First-principles data

Q: What does GGA-PBEsol give for the hexagonal CaMg4Sr (10-10) surface (space group P6_3mc, hexagonal) (16.5 Å film)?
A: The surface energy is 0.62 J/m².

Q: What does revPBE give for the rhombohedral ClLi4N (11-20) surface (space group R-3m, rhombohedral) (5.4 Å film)?
A: The surface energy is 0.47 J/m².